Calculated properties

| Compound | Space group | Theory | Magnetic moment per atom [μB per atom] |
|---|---|---|---|
| rhombohedral GdZnPO | R-3m | r2SCAN meta-GGA | 0.00 |